First-principles data

Formula & System & Method & Remark & Result \\
\hline
pristine Pt(111) & C atom (in C9H9O3Ru; bonded to 3 H and C) of the adsorbed product of the step Ru(dmbd)(CO)3 → C9H9O3Ru* + H* (Ru(dmbd)(CO)3 dissociates at a C-H bond of one of the diene's methyls; dmbd = 2,3-dimethylbutadiene), adsorbed at a surface density of 0.94 × 10¹⁴ per cm² & r²SCAN on r²SCAN+rVV10 geometries & the program warned about the relaxation's electronic state; the product may have lower forms & Bader charge on C in the ground state 0.00 e; final-state partial charge on C from Bader analysis, including the charge of the core hole -1.13 e; gain in QTAIM electron population of the adsorbate due to the core hole (exaggerates the charge transfer) 0.62 \\
m-HfO2 (space group P21/c) with substitutional Al at 6.25% and Y at 6.25% of cation sites plus charge-compensating vacancies at 3.12% of O sites & zero pressure, one Hf28Al2Y2O62 SQS & HSE06 & not checked against measurements & average ion-clamped dielectric constant ε∞ 4.11 \\